First-principles data

Al5N2PAs2 (space group R3m) was studied in PBE, where its ΔE<sub>f</sub> equals -0.5 eV atom⁻¹.

trigonal NbTi<sub>2</sub>N<sub>3</sub> (space group P-3m1) was studied in PBEsol (remark: doubtful: it includes the strain energy of another functional's geometry), where its ΔE<sub>f</sub> equals -1.7 eV atom⁻¹.